Computed values

According to r2SCAN+rVV10, Rb2SmHoTe4 [P2/m, No. 10] has a mh* (∥ b) of 0.38 m_e, a hole effective mass along the a axis of 0.38 m_e and a hole effective mass mh* normal to the (001) plane of 2.5 m_e.

At the r2SCAN+rVV10 level, C8H8O3 [P-1, No. 2] shows a hole eff. mass (5° from a) of 1.3 m_e and a hole effective mass at 5° from the b axis of 5.3 m_e.